At the DFT (PBEsol) level, magnesium metaborate in Cccm, orthorhombic shows a volume per atom of 8.2 Å³/atom.